Q: What does PBEsol give for the (001) surface of ScRu4Sn6 (I-42m) (4.9 Å film) (remark: doubtful)?
A: The DOS near E_F (about ±0.2 eV) is 1.169 states/eV per atom.

Task: estimate the BEEF-vdW result for Heusler ScNi2Ga(110) (t_film = 8.4 Å).
Answer: DOS near E_F (about ±0.2 eV) 0.691 states/eV per atom

Q: What does r²SCAN give for Mg3RhCu2(10-10) (No. 164) (t_film = 11.4 Å) (remark: doubtful)?
A: The DOS near E_F (about ±0.2 eV) is 0.358 states/eV per atom.

Task: estimate the HSEsol result for LaAg2Si2 (I4/mmm).
Answer: DOS near E_F (about ±0.2 eV) 0.209 states/eV per atom

Task: estimate the PBEsol result for Mn2Fe2Co(010) (No. 69) (t_film = 3.9 Å).
Answer: DOS near E_F (about ±0.2 eV) 1.121 states/eV per atom, spin polarization near E_F -16.70 % and maximum spin magnetic moment on a single atom 2.502 Bohr magnetons

Task: estimate the rev-vdW-DF2 result for Pd4Au3Sn(100) (No. 139) (t_film = 10.4 Å).
Answer: DOS near E_F (about ±0.2 eV) 0.347 states/eV per atom

Task: estimate the r2SCAN+SOC result for LaTaGe(100) (No. 129) (t_film = 4.0 Å).
Answer: DOS near E_F (about ±0.2 eV) 0.927 states/eV per atom

Q: What does HSEsol give for a slab cut parallel to the (001) plane of RuIr3Co (about 10 Å thick, orientation given in the ordered crystal's axes, with nickel in place of the outermost iridium)?
A: The DOS near E_F (about ±0.2 eV) is 0.469 states/eV per atom, the spin polarization near E_F is -4.44 % and the maximum spin magnetic moment on a single atom is 2.286 Bohr magnetons.

Q: What does MS-PBEl give for Ti5C4O(001) (No. 71) (t_film = 22.8 Å)?
A: The DOS near E_F (about ±0.2 eV) is 0.254 states/eV per atom.

Q: What does r2SCAN+SOC give for In5PAs4(100) (No. 139) (t_film = 6.0 Å)?
A: The DOS near E_F (about ±0.2 eV) is 0.681 states/eV per atom.

Q: What does PBEsol give for Mn4CoAl5 (No. 123)?
A: The DOS near E_F (about ±0.2 eV) is 0.467 states/eV per atom, the spin polarization near E_F is -27.37 %, the shear modulus (VRH average) is 95.82 GPa, the Hill-averaged Young's modulus is 237.5 GPa, the elastic modulus C11 is 309.6 GPa and the elastic modulus C12 is 64.05 GPa.

Q: What does OFR2 give for NbPt3Al2 (No. 123)?
A: The DOS near E_F (about ±0.2 eV) is 0.505 states/eV per atom.

Q: What does r2SCAN+SOC give for CrIr (No. 187)?
A: The DOS near E_F (about ±0.2 eV) is 0.873 states/eV per atom.

Q: What does PBEsol give for the (100) surface of Ta2NbMo8 (C2/m) (7.8 Å film)?
A: The DOS near E_F (about ±0.2 eV) is 1.034 states/eV per atom.

Task: estimate the r2SCAN+SOC result for the (010) surface of ScZrGa4 (Imm2) (13.1 Å film).
Answer: DOS near E_F (about ±0.2 eV) 0.505 states/eV per atom

Task: estimate the r²SCAN result for PdTeSe(010) (No. 11) (t_film = 11.7 Å).
Answer: DOS near E_F (about ±0.2 eV) 0.452 states/eV per atom

Q: What does r2SCAN+SOC give for LaRhAsF (No. 129)?
A: The DOS near E_F (about ±0.2 eV) is 0.428 states/eV per atom.

Q: What does OFR2 give for Ir2PdGa3 (No. 123)?
A: The DOS near E_F (about ±0.2 eV) is 0.243 states/eV per atom.

Q: What does optB88-vdW give for a 2D sheet of PtInF6 (No. 12) (2 monolayers) (remark: doubtful: the average over energy may be far from the value at the Fermi level itself, and can even change the other way)?
A: The DOS near E_F (about ±0.2 eV) is 0.569 states/eV per atom.

Task: estimate the HSE06 result for ScGeSe(100) (No. 129) (t_film = 5.5 Å) (remark: doubtful).
Answer: DOS near E_F (about ±0.2 eV) 0.298 states/eV per atom

Task: estimate the r²SCAN result for Sc2GaSn3(101) (No. 141) (t_film = 8.2 Å).
Answer: DOS near E_F (about ±0.2 eV) 0.581 states/eV per atom

Task: estimate the r²SCAN result for Pt7Ga2Sn(100) (No. 139) (t_film = 6.1 Å).
Answer: DOS near E_F (about ±0.2 eV) 0.523 states/eV per atom

Q: What does r²SCAN give for Hf5In3(110) (No. 123) (t_film = 4.3 Å) (remark: doubtful)?
A: The DOS near E_F (about ±0.2 eV) is 1.135 states/eV per atom.

Task: estimate the PBEsol result for the (11-20) surface of Co4PdNi (P-6m2) (7.6 Å film).
Answer: DOS near E_F (about ±0.2 eV) 1.070 states/eV per atom, spin polarization near E_F -74.36 % and maximum spin magnetic moment on a single atom 1.967 Bohr magnetons

Q: What does LDA give for Sr2Pt2Pd2P3(100) (No. 119) (t_film = 8.3 Å)?
A: The DOS near E_F (about ±0.2 eV) is 0.455 states/eV per atom.

Q: What does HISS give for TaRu5Si4(110) (No. 123) (t_film = 4.1 Å)?
A: The DOS near E_F (about ±0.2 eV) is 0.492 states/eV per atom.

Q: What does r²SCAN give for Ir8Cu (No. 139)?
A: The DOS near E_F (about ±0.2 eV) is 1.067 states/eV per atom.

Task: estimate the PBEsol result for UOSe(100) (No. 129) (t_film = 7.6 Å) (remark: doubtful).
Answer: DOS near E_F (about ±0.2 eV) 1.881 states/eV per atom and spin polarization near E_F 99.53 %

Q: What does HISS give for the (110) surface of Ag4CuIn (P4/mmm) (8.4 Å film)?
A: The DOS near E_F (about ±0.2 eV) is 0.306 states/eV per atom.

Q: What does LDA give for USn3(111) (No. 221) (t_film = 10.5 Å) (remark: not the ground state)?
A: The DOS near E_F (about ±0.2 eV) is 2.321 states/eV per atom.

Task: estimate the HSE06 result for Ba2SrMg(110) (No. 123) (t_film = 18.3 Å) (remark: doubtful).
Answer: DOS near E_F (about ±0.2 eV) 1.131 states/eV per atom

Q: What does N12 give for a slab cut parallel to the (10-10) plane of ZrNi2Si (about 10 Å thick, orientation given in the ordered crystal's axes, with platinum in place of the outermost nickel)?
A: The DOS near E_F (about ±0.2 eV) is 0.706 states/eV per atom.